Sb substituting for Mg in Mg2TeO5 [C2/c] (1 in 12) was studied in DD-RSH-CAM (remark: doubtful), where its calculated largest Eg near the Fermi energy equals 3.135 eV.

Ca substituting for Sr (next to 4 In and 3 Sn) in Sr2InSn [P21/m] (1 in 16) was studied in r2SCAN, where its a equals 6.619 Å, its cell length b equals 4.666 Å, its unit cell dimension c equals 9.607 Å, its mean distance between the dopant and its 7 nearest neighbours equals 3.471 Å and its volumetric strain based on volume per atom equals -0.829 %.

Within HSE06, a Pb_{Ga} center in Li2InGaSe4 [#82] (1 in 5) is found to have an energy of substitution of 1.79 eV.

Within LDA, a neutral v_{Pd} center (site 5 of 7) in Pd14CuBi [#38] (32-atom cell, from the pure elements) (remark: doubtful: it includes the strain energy of another functional's geometry) is found to have a defect formation energy of 1.95 eV.

An Au_{Pt} center (next to 3 Ge, 5 Pt and 2 Si) in Pt6Ge3Si [#12] (1 in 18) was studied in LDA (remark: doubtful: it includes the strain energy of another functional's geometry), where its energy of substitution equals 0.89 eV.

Within HSE06, arsenopyrite-type FeAsTe is found to have a heat of formation of 0.00 eV/atom.

Within PBEsol, a (11-20) slab of KZnSb [#187] (9.0 Å film) is found to have an ionization potential of 3.65 eV.

A 2D form of GeBiSbTe4 [#12] (1 layer) was studied in LDA, where its electron affinity (EA) equals 4.32 eV.

Within r2SCAN+SOC, a (110) slab of Rh2AgSi [#123] (8.1 Å film) is found to have a near-Fermi-level density of states (DOS, window half-width ≈ 0.2 eV) of 0.696 states/eV per atom.

Within HSE06, a (001) slab of AuGaTe3 [#2] (12.5 Å film) (remark: doubtful: it includes the strain energy of another functional's geometry) is found to have a surface energy per unit area of 0.25 J m-2.

Within HSE06, CuBSe2 [#12] is found to have a near-Fermi-level density of states (DOS, window half-width ≈ 0.4 eV) of 0.152 states/eV per atom.

Within HSE06, Hf substituting for Nb (site 1 of 5) in Nb5V3C3N5 [P3m1] (20% Hf) is found to have a near-Fermi-level density of states (DOS, window half-width ≈ 0.4 eV) of 0.415 states/eV per atom.

A (110) slab of Ag9Cu [#83] (4.5 Å film) was studied in SCAN+rVV10 (remark: doubtful: the k-mesh, or the interpolation on it, may be too coarse), where its E_vac − EF equals 4.21 eV.

A neutral Li vacancy (9-fold site) in hexagonal Li3Sb [P63/mmc] (under +2.4% of biaxial strain in the (0001) plane, 24-atom cell) was studied in SCAN, where its calculated largest Eg near the Fermi energy equals 0.805 eV and its calculated highest occupied to lowest unoccupied eigenvalue gap equals 0.000 eV. When Li3Sb (hexagonal, P63/mmc) is measured, the band gap is 1.0 eV (n-type).

A Mg_{Sc} center (8-fold site) in Sc4IrPt2Zn [#166] (1 in 16) was studied in r2SCAN, where its energy of substitution equals 0.63 eV.

The (11-20) surface of SrRuNiO6 [P312] (10.0 Å film) was studied in LDA (remark: doubtful), where its magnetization M equals 0.03 μB per atom.

A (101) slab of Ti4IrRh [#123] (11.6 Å film) was studied in HSE06, where its near-Fermi-level density of states (DOS, window half-width ≈ 0.2 eV) equals 0.562 states/eV per atom.

Within PBEsol, a film, in (110) orientation, of YScPd2 (about 7 Å thick) is found to have a near-Fermi-level density of states (DOS, window half-width ≈ 0.2 eV) of 0.681 states/eV per atom.

Within PBEsol, CePdIn4 [Cmcm] (remark: doubtful: differences from other cells or methods may come from unequal k-meshes, smearings or other settings) is found to have an electron spin polarization in an energy window around EF of 55.58 %.

Within optB88-vdW, a film, in (10-10) orientation, of MgSc2B6 (about 14 Å thick ({11-20} on the underlying hexagonal axes), with Zr for the outermost Sc) is found to have an E_vac − EF of 4.12 eV.

Within rMS-RPBEl, MoCu5 [#123] is found to have a near-Fermi-level density of states (DOS, window half-width ≈ 0.2 eV) of 0.447 states/eV per atom.

A (100) slab of CaRuGa2 [#62] (7.3 Å film) was studied in HSE06 (remark: doubtful), where its calculated direct gap Eg,dir equals 0.211 eV.

Within BLYP, a neutral C vacancy (next to 3 Mo and 3 Ti) in Ti2ZrMoC4 [R3m] (32-atom cell, from the pure elements) (remark: doubtful: it includes the strain energy of another functional's geometry) is found to have a defect formation energy of -0.18 eV.

A (11-20) slab of Pb3Se2Te [#164] (4.4 Å film) was studied in HSE06, where its calculated direct gap Eg,dir equals 2.128 eV.

Al substituting for Si (site 2 of 4) in Ge3Si2 [Imm2] (1 in 20) was studied in r2SCAN, where its energy of substitution equals 0.42 eV.

Within SevenNet-0 (machine-learned potential), a neutral O interstitial in Na2GeO3 [Cm] (36-atom cell, from the pure elements) is found to have a defect formation energy of 1.44 eV.

Hf8FeCoZn2 [#139] was studied in LDA (remark: doubtful: it includes the strain energy of another functional's geometry), where its mixing energy relative to Hf4FeZn and Hf4CoZn in the P4/mmm structure equals 4.160 meV/atom.

CoPdB2 [P21/c] was studied in r2SCAN, where its calculated band gap Eg equals 0.00 eV.

A (001) slab of Ra2GeO4 [#139] (6.7 Å film) was studied in HSE06, where its surface energy per unit area equals 0.19 J m-2.

A Sb_{W} center (site 1 of 3) in TaW3S5Se3 [#156] (1 in 9) was studied in HSE06+D3(BJ), where its near-Fermi-level density of states (DOS, window half-width ≈ 0.4 eV) equals 0.212 states/eV per atom.

Within HSE06, an Ag_{Zn} center in AuCu2Zn [#25] (1 in 8) is found to have a near-Fermi-level density of states (DOS, window half-width ≈ 0.4 eV) of 0.234 states/eV per atom.

Within LDA, a Cu_{Cd} center (site 3 of 4) in Cd4HgZnSe6 [#156] (1 in 16) is found to have a calculated highest occupied to lowest unoccupied eigenvalue gap of 0.000 eV.